Calculated properties

According to HSE06 hybrid DFT, GaCu2Rh (P4/mmm, no. 123) (ε = +3% along [110], all other strain components zero) has a calculated VBM–CBM gap of 0.00 eV. At the HSE06 hybrid DFT level, Li2SiSSe2 (Cmc2_1, no. 36) (remark: without LO-TO splitting) shows a highest-frequency Γ mode without LO–TO splitting of 486 1/cm. At the DFT (PBEsol) level, half-Heusler SnAlLi shows a theoretical density of 3.902 g/cm3, an average nearest-neighbour interatomic distance of 2.763 Å, a lattice parameter a of 6.381 Å and an average of the 8 shortest interatomic distances from the Sn site of 2.763 Å. According to MACE-MPA-0 (machine-learned potential), Y2ZrN3 (I4/mmm) has a formation energy from the elements of -1.74 eV per atom. At the SCAN level, ZrPtGe (P63mc) shows a calculated VBM–CBM gap of 0.00 eV. According to DFT (PBEsol), Pd4NiCoFe2P4 (I-42m, no. 121) has a mean atomic volume of 12.3 Å³/atom. At the HSE06 hybrid DFT level, BiIn2P (P-4m2, no. 115) (remark: doubtful: it includes the strain energy of another functional's geometry) shows a mixing energy relative to InP and InBi in the F-43m structure of 86.80 meV/atom. According to DFT (PBEsol), Sn2InFe3 (P6/mmm, no. 191) (remark: not the ground state) has a near-Fermi-level density of states (DOS, window half-width ≈ 0.2 eV) of 0.581 states/eV per atom, a degree of spin polarisation around EF of -30.94 %, a Hill-averaged shear modulus GH of 67.25 GPa, an E_VRH of 169.6 GPa, an elastic modulus C11 of 223.1 GPa and an elastic modulus C12 of 95.41 GPa. At the PET-MAD-S 1.6 (machine-learned potential) level, MgSrBaB2S6 (Cm, no. 8) shows a formation energy from the elements of -1.48 eV per atom. According to BLYP, Ga2IrRuY (I-4m2, no. 119) has a formation energy from the elements of -0.57 eV per atom. At the DD-r2SCANH level, Lu2Li2STe3 (C2, no. 5) shows a calculated VBM–CBM gap of 3.49 eV. According to DFT-LDA, MgYPdAg (F-43m) has a softest optical mode frequency at q = 0 (negative if unstable) of 75.64 1/cm. According to LDA (VWN), AuLaS2 (P2_1/m, no. 11) (uniaxial [100] strain of +3.6%) has a calculated Eg (direct) of 1.335 eV. At the SevenNet-l3i5 (machine-learned potential) level, CaCu2GeS2Te2 (Fmm2, no. 42) shows a softest optical mode frequency at q = 0 (negative if unstable) of 36.27 1/cm. According to DFT (PBEsol), CdAs2 (P4_32_12, no. 96) (remark: doubtful) has an isotropically averaged refractive index n(λ → ∞) of 3.598. At the r2SCAN meta-GGA level, ZnCd3Te3S (Pmm2, no. 25) (uniaxial [001] strain of -2%) shows a softest optical mode frequency at q = 0 (negative if unstable) of 31.86 1/cm.